{"compound": "zincblende ZnTe", "system": "Si at the Zn position (Si_Zn), charge state 0, optimized geometry with off-center Si, similar to an interstitial-vacancy complex", "method": "r2SCAN meta-GGA", "on-site force constant of Si along the softest direction [eV/Å²]": 3.9, "on-site IFC of Si (intermediate axis) [eV/Å²]": 6.3, "largest eigenvalue of the on-site force-constant matrix of Si [eV/Å²]": 6.3}
{"compound": "α-Al2O3", "space_group": "R-3c", "system": "interstitial Si, charge +2", "method": "DFT (PBEsol)", "on-site force constant of Si along the softest direction [eV/Å²]": 36.0, "on-site IFC of Si (intermediate axis) [eV/Å²]": 36.4, "largest eigenvalue of the on-site force-constant matrix of Si [eV/Å²]": 36.4}